DFT results

| formula | space group | system | method | remark | result | experimental value |
|---|---|---|---|---|---|---|
| C14 Mn$_2$Nb | - | uniaxial strain ∥ [11$\bar{2}$0]: -1.5% | DFT-PBEsol | - | DOS within ~0.4 eV of E$_F$ 1.476 states/eV per atom; spin polarization near the Fermi level 0.33 %; highest spin moment of any atom 0.497 Bohr magnetons | - |
| cubic C$_2$HfNb | Fd$\bar{3}$m, #227 | - | DFT (r2SCAN) | doubtful: it includes the strain energy of another functional's geometry | ΔH$_f$ -0.96 eV per atom | - |
| zinc-blende AlAs | F-43m | - | hybrid DFT (HSE06) | - | theoretical smallest valence-to-conduction band gap at the same k-point 2.838 eV | smallest direct gap = 3.13 eV (Γ point) |
| YCoO3 | R3c | - | DFT-PBE | doubtful | hole effective mass (harmonic mean over directions) 2.962 mₑ | - |
| tetragonal Al$_2$As$_7$B$_3$Ga$_2$ | I$\bar{4}$m2, #119 | - | DFT-PBEsol | - | ΔH$_f$ -0.04 eV per atom | - |
| trigonal Br$_6$CaLaNa | P312, #149 | - | r2SCAN+rVV10 | - | hole effective mass (harmonic mean over directions) 1.259 mₑ | - |
| hexagonal GaInO$_6$Y$_2$ | P$\bar{6}$m2, #187 | uniaxial strain ∥ [1$\bar{1}$00]: +1% | PET-OMat-S+D3(BJ) (machine-learned potential) | - | E(ε) − E(0) 0.669 meV/atom; σ (uniaxial, tension positive) 1.554 GPa | - |
| Cd4ZnSe5 | I-4m2 | -0.8% uniaxial strain along [001] | DFT (r2SCAN) | - | hole effective mass (harmonic mean over directions) 0.247 mₑ; E(ε) − E(0) 0.182 meV/atom; σ (uniaxial, tension positive) -0.230 GPa | - |
| monoclinic Ag$_5$CuGe$_2$ | Pm, #6 | - | PET-MAD-S 1.6 (machine-learned potential) | without LO-TO splitting | maximum zone-center phonon frequency (no LO-TO splitting) 171 cm^-1 | - |
| germanium monosulfide (GeS) | - | nanosheet | PBEsol+D3(BJ) | doubtful: it relaxed to a cell whose proportions differ from the given one's by over 8% | electron affinity χ 3.37 eV | - |
| Ga5AlN6 | Cm | - | DFT (LDA) | - | hole effective mass (harmonic mean over directions) 0.451 mₑ | - |
| normal spinel magnesium gallate | - | (001) biaxial strain, ε = +1.5% | revPBE | - | volume 11.4 A^3/atom | - |